- oxygen vacancy with incorporated nitrogen near the interface between amorphous HfO2 and the amorphous In3GaZn2O8 beneath it, 0.1 Å into the amorphous HfO2 from interface 1: HISS (remark: one site in one model; the same calculation in HSE06 missed its lab check) defect level (+1/-1) above EV of a-In3GaZn2O8 2.33 eV
- missing O atom near the interface of amorphous Al2O3 with amorphous In3GaZn2O8, 0.1 Å into the amorphous In3GaZn2O8 from interface 1, at a site bonded to 1 Al + 1 Ga + 1 In: r2SCAN (remark: one site in one model; one charge is only metastable; a lower structure may be missing; the same calculation in HSE06 missed its lab check) defect level (+2/+1) above EV of a-In3GaZn2O8 2.66 eV